DFT-HSE06 predicts that titanium incorporated on the hafnium site in O0.6364La0.1818Hf0.1818 glass (remark: this method failed its lab check; a learned potential made the glass) has a standard deviation over sites of the transition level above valence band (+1/0) of 0.17 eV and a standard deviation over sites of the transition level above valence band (0/-1) of 0.24 eV.
r2SCAN+rVV10 gives Ge24Sb15Se40Te21 glass (remark: a learned potential made the glass; this method failed its lab check; its conductivities tend to be low) a Allen-Feldman thermal conductivity (600 K) of 0.145 W/(m K).
r2SCAN+rVV10 predicts that Si0.7Zn0.3O1.7 glass (remark: a learned potential made the glass) has a mean Born charge (O) of -1.65 e, a mean Born charge (Si) of 3.19 e and a mean Born charge (Zn) of 1.96 e.
r2SCAN+rVV10 predicts that Si0.76Ga0.24O1.88 glass (remark: a learned potential made the glass) has a Cahill-Pohl minimum thermal conductivity at 300 K of 0.96 W/(m K), a Cahill-Pohl minimum thermal conductivity at high temperature of 1.1 W/(m K), a longitudinal speed of sound of 5.24 km/s and a transverse speed of sound of 3.12 km/s.
r2SCAN+rVV10 predicts that Al0.42Y0.33Hf0.25O1.625 glass (remark: a learned potential made the glass) has a harmonic heat capacity (100 K) of 0.162 J/(g K), a harmonic heat capacity (150 K) of 0.253 J/(g K), a harmonic heat capacity (200 K) of 0.327 J/(g K), a harmonic heat capacity (250 K) of 0.384 J/(g K), a harmonic heat capacity (300 K) of 0.426 J/(g K) and a harmonic heat capacity (400 K) of 0.482 J/(g K).
r2SCAN+rVV10 predicts that Si0.49Al0.22B0.21Zn0.08O1.705 glass (remark: a learned potential made the glass) has a density of 2.477 g/cm³, a Young's modulus of 61.785 GPa, a mean coordination of the cations of 3.834, a mean bond length of 1.648 Å and a formation energy of -2.823 eV/atom.
r2SCAN+rVV10 predicts that Si0.71K0.29O1.565 glass (remark: a learned potential made the glass) has a harmonic heat capacity (500 K) of 0.922 J/(g K) and a harmonic heat capacity (600 K) of 0.974 J/(g K).
DFT-r2SCAN predicts that Hf0.35Zr0.24Lu0.22Al0.19O1.795 glass (remark: a learned potential made the glass) has a static dielectric constant of 17.602.